First-principles data

When orthorhombic Na2Zn2Si2O7 (space group No. 40) is calculated with r²SCAN, the density is 3.59 g/cm3, the formation energy with respect to competing phases is -5 meV atom⁻¹ and the crystal binding energy relative to isolated atoms is 5.05 eV per atom. We ran r²SCAN on the (01-15) rhombohedral Hf3TiN4 surface (space group No. 166) and found that its E_surf is 1.9 J/m². We ran r²SCAN on monoclinic SiPN3 (space group No. 4) and found that its clamped-ion dielectric permittivity ε(∞) is 3.95. We ran an optimally tuned hybrid with spin-orbit coupling on tetragonal NaAgF4 (space group No. 140) and found that its computed Eg is 5.5 eV. When Sm2PdO4 (space group P21/c) is calculated with r²SCAN, the formation enthalpy is -2.9 eV per atom. We ran r²SCAN on TiTa2B2 (space group P4/mbm) and found that its bulk modulus is 247 GPa. When hexagonal Er2CoAl3 (space group No. 194) is calculated with r²SCAN, the density is 7.18 g/cm3, the formation energy with respect to competing phases is -4 meV atom⁻¹ and the DOS(EF) is 0.47 per eV per atom. When tetragonal La2ThH6 (space group No. 139) is calculated with r²SCAN, the total magnetic moment per atom is 0.0 μ_B/atom.